DFT results

As measured, ZnS (phase not stated) has a hole mass of 0.58 m_e. When 6H-ZnS is calculated with DFT (PBE), the harmonic mean of the directional hole effective masses is 0.398 m₀. When SbFeO2F2 (C2/c) (+2% biaxial strain in the (100) plane) is calculated with DFT (r2SCAN) (remark: doubtful), the harmonic mean of the directional hole effective masses is 1.380 m₀. When ordered Ge0.25Si0.75O2 (P2/m, monoclinic) is calculated with DFT (PBEsol), the harmonic mean of the directional hole effective masses is 1.259 m₀. We ran DFT (PBE) on Ga2Al2AsP3 (Fmm2, orthorhombic) (uniaxial strain ∥ [010]: -1%) and found that its harmonic mean of the directional hole effective masses is 0.245 m₀, its E(ε) − E(0) is 0.832 meV/atom and its uniaxial stress σ (positive in tension) is -1.243 GPa. When Mg2C2O3S3 (C2, monoclinic) is calculated with RPBE, the harmonic mean of the directional hole effective masses is 4.243 m₀. When Ge2SiN4 (Cc) (+2.25% shear strain between [010] and [001]) is calculated with DFT (r2SCAN) (remark: doubtful), the harmonic mean of the directional hole effective masses is 1.398 m₀. We ran DFT (PBEsol) on Sc2InAl3N6 (Cm) (-4.5% biaxial strain in the (001) plane) (remark: doubtful) and found that its harmonic mean of the directional hole effective masses is 0.816 m₀. We ran DFT (PBEsol) on TaVO5 (Pnma) (-1.2% biaxial strain in the (001) plane) (remark: doubtful) and found that its harmonic mean of the directional hole effective masses is 1.918 m₀. We ran DFT (PBE) on corundum-type Rh2O3 (+3% (0001) biaxial strain) (remark: doubtful: the gap is so narrow that the bands may be inverted) and found that its harmonic mean of the directional hole effective masses is 1.975 m₀. We ran LAK on HfZr2TiO8 (C222, orthorhombic) (+2% (001) biaxial strain) (remark: doubtful) and found that its harmonic mean of the directional hole effective masses is 3.431 m₀. When ScInS2Te (Imm2, orthorhombic) is calculated with DFT (PBEsol) (remark: doubtful), the harmonic mean of the directional hole effective masses is 3.277 m₀. When Na6PbWO8 (P2, monoclinic) is calculated with DFT (PBEsol) (remark: doubtful), the harmonic mean of the directional hole effective masses is 2.389 m₀.